Computed values

| formula | space group | case | method | quadrupole coupling eQVzz/h of ¹⁷O [MHz] | net spin on the atom (in its Voronoi cell) [electrons] |
|---|---|---|---|---|---|
| monoclinic HfO2 | P21/c | In on Hf's site next to a vacancy of O, charge -2, spin 1/2, on the O site with 3 Hf at a mean 2.08 Å, about C1 symmetry, nucleus: O with 4 Hf at 2.13 to 2.26 Å, 2.2 Å from the atom with the most spin | r2SCAN on HSE06 geometries | -0.32 | 0.075 |
| low quartz (silica) | - | Ga–C complex (Ga$_{Si}$–C$_{Si}$), charge 0, spin 1/2, about C1 symmetry, nucleus: O with 2 Si at 1.60 to 1.62 Å, 2.58 Å from the atom with the most spin | r2SCAN on HSE06 geometries | -4.89 | 0.060 |